Calculated properties

KLaS2 (space group P63/mmc) was studied in LDA, where its directionally averaged hole effective mass (harmonic mean) equals 1.314 m0.
Within r2SCAN, CdZn5S5Se (space group P3m1) is found to have a directionally averaged hole effective mass (harmonic mean) of 0.472 m0.
Within PBEsol, Rb2AuI (space group R-3m) (remark: doubtful) is found to have a directionally averaged hole effective mass (harmonic mean) of 4.828 m0.
Within optB86b-vdW, Ca2LaTaO6 (space group P21/c) is found to have a directionally averaged hole effective mass (harmonic mean) of 3.252 m0.